First-principles data

1. Sr4V2CO9 [Imm2]: PBE+U largest spin moment on one atom 1.910 μB
2. Mg3FeF8 [Cmmm], +5.4% shear strain between [010] and [100]: DFT-HSE06 largest spin moment on one atom 3.741 μB
3. Ir₄CuFeSe₈ [F4̄3m, cubic], +1% uniaxial strain along [001]: DFT-HSE06 (remark: not the ground state) largest spin moment on one atom 3.708 μB
4. tavorite LiHFePO₅, spins ferromagnetic: r²SCAN0 largest spin moment on one atom 4.386 μB
5. Pd₂CoSb [P3̄m1, trigonal]: DFT-PBE largest spin moment on one atom 1.560 μB
6. Zn₄Mn [Im3̄m, cubic]: DFT-r2SCAN (remark: not the ground state) largest spin moment on one atom 3.308 μB
7. Co₆Sr₂As₅ [I4/mmm, tetragonal]: DFT-PBE largest spin moment on one atom 0.230 μB
8. EuFe4Al8 [I4/mmm]: PBE+U largest spin moment on one atom 6.680 μB
9. PbNi₂SrO₆ [Amm2, orthorhombic]: PBE+U largest spin moment on one atom 1.440 μB
10. Ni₆Rb₂O₇ [Pnnm, orthorhombic]: DFT-r2SCAN largest spin moment on one atom 1.610 μB
11. CrNaP₂S₇ [C2, monoclinic], +2.4% biaxial strain in the (001) plane: rSCAN largest spin moment on one atom 2.881 μB
12. Mn₂Ca₃O₅ [Immm, orthorhombic]: PBE+U largest spin moment on one atom 4.040 μB